First-principles data

Ta6WMo5 in Immm | v2-sregTM | near-Fermi-level density of states (DOS, window half-width ≈ 0.4 eV) 0.772 states/eV per atom
BaInO3 in Pm-3m, neutral antisite Ba on the In sublattice, 35-atom host supercell | DFT (PBEsol) | near-Fermi-level density of states (DOS, window half-width ≈ 0.4 eV) 0.604 states/eV per atom
Ir8SeO15 in R3 | r2SCAN meta-GGA | near-Fermi-level density of states (DOS, window half-width ≈ 0.4 eV) 0.564 states/eV per atom
Y3Rh2AuIn3 in P31m, neutral antisite In on the Rh sublattice, 27-atom host supercell | DFT (PBEsol) | near-Fermi-level density of states (DOS, window half-width ≈ 0.4 eV) 0.582 states/eV per atom
YGeS in I4/mmm, Ge-site Si, 1 of 10 replaced | r2SCAN meta-GGA | near-Fermi-level density of states (DOS, window half-width ≈ 0.4 eV) 0.331 states/eV per atom
kotulskite (PdTe), Pd-site Zr, 1 of 16 replaced | SG4 | near-Fermi-level density of states (DOS, window half-width ≈ 0.4 eV) 0.564 states/eV per atom
Pd3Ni5Ge4 in Pm, Zn substituting for Pd (site 1 of 3), 1 in 6 | HSEsol | near-Fermi-level density of states (DOS, window half-width ≈ 0.4 eV) 0.300 states/eV per atom
Sr3CaAl8 in P3m1 | DFT (PBEsol) | near-Fermi-level density of states (DOS, window half-width ≈ 0.4 eV) 0.492 states/eV per atom
CaPd6As4 in P-6m2, neutral missing As atom (6-fold site), 33-atom host supercell | DFT (PBEsol) | near-Fermi-level density of states (DOS, window half-width ≈ 0.4 eV) 0.540 states/eV per atom
TiBiSe2 in P-6m2 | GAM | near-Fermi-level density of states (DOS, window half-width ≈ 0.4 eV) 0.394 states/eV per atom | near-E_F spin polarization 21.98 % | maximum local spin moment 0.736 Bohr magnetons
YGa4Al in Pmma, Cd substituting for Al, 1 in 4 | DFT-LDA | near-Fermi-level density of states (DOS, window half-width ≈ 0.4 eV) 0.372 states/eV per atom
A15 V3Au in Pm-3n, vanadium-site La, 1 of 24 replaced | rMS-RPBEl | near-Fermi-level density of states (DOS, window half-width ≈ 0.4 eV) 1.261 states/eV per atom
SrY2Sn9 in P4/mmm | r2SCAN meta-GGA | near-Fermi-level density of states (DOS, window half-width ≈ 0.4 eV) 0.449 states/eV per atom
In6SSe8 in Cm | rVV10 | near-Fermi-level density of states (DOS, window half-width ≈ 0.4 eV) 0.129 states/eV per atom
HfMnSi in Pnma | MVS | near-Fermi-level density of states (DOS, window half-width ≈ 0.4 eV) 0.500 states/eV per atom | near-E_F spin polarization -37.40 % | maximum local spin moment 3.032 Bohr magnetons
Hf2CSb in R-3m | DFT (PBEsol) | near-Fermi-level density of states (DOS, window half-width ≈ 0.4 eV) 0.560 states/eV per atom